DFT results

[r²SCAN+rVV10] bare (110) face of molybdenum, triethylaluminium adsorbed, simulation cell cross-section 1.12 nm²: change in the cell's dipole moment on adsorption (positive if its positive end points outward) = 0.51 e Å, work function change ΔΦ on adsorption = -0.86 eV, shift in the adsorption energy due to zero-point vibrations = -0.06 eV, molar entropy of adsorption (harmonic) at 250 °C and 1 bar = -225 J/(mol K)